We ran r2SCAN+rVV10 on substitutional Y_Hf defect at the (100) 180° domain wall of Pca2_1 Hf₀.₅Zr₀.₅O₂ (tetragonal pattern preserved, polar layers aligned, layered cation ordering alternating along c, charge state -1, defect at (0, 0, 0) in the nonpolar parent cell, one defect per 51 Å² of wall area, wall motion with O remaining inside its cation tetrahedron) (remark: not checked against measurements; the fixed cell favours places midway through a step; depends on the cell's width; uncorrected for its images' field, which can attract the wall) and found that its energy barrier for the domain wall to step through the defect in the easier direction is 0.058 eV, its barrier to the wall stepping through the defect in the less favourable direction is 0.060 eV, its overall barrier to wall passage through the defect, lower-barrier direction is 0.341 eV and its highest overall energy barrier for domain-wall motion past the defect in the harder direction is 0.375 eV. We ran r2SCAN on r2SCAN+rVV10 geometries on the reaction Si-CH3 + HCl → Si-Cl + CH4 of one molecule with one Si-CH3 bond in OSG (SiCOH) with one methyl group per three Si atoms (modeled as Si₃₀C₁₀O₅₅H₃₀) (at the bond site of the lowest-energy saddle point identified) (remark: barely checked against measurements; the glass is a bond-switching model; probably about 0.2 eV too low, to judge by coupled cluster on molecules) and found that its activation energy relative to the molecule's lowest-energy state next to the bond is 1.94 eV. We ran PBEsol on Al at the Σ5 symmetric tilt grain boundary on the (310) plane with [001] tilt axis in fcc Rh (1 solute atom per 0.91 nm²) (remark: the same calculation in r2SCAN missed its lab check) and found that its impurity segregation energy from substitutional solution in bulk rhodium, energetically most favourable site (negative if bound) is -0.21 eV. When the aqueous cleavage of the Sb-O bond of Sb(OH)2-OSb(OH)2 (a cluster model of the native oxide of a III-V compound of Sb) by acid hydrolysis with H3O⁺ (3 extra explicit H2O, [etchant] = 1 M, associative alternative to the lowest pathway found) is calculated with r2SCAN-D4/SMD//B3LYP-D4 (remark: this method missed its lab check; rough, as a constrained structure stands in for a saddle; probably too high, as the hydronium must stay beside the bond), the largest free energy barrier at 25 °C measured from the reactants or any preceding minimum is 20.7 kJ/mol.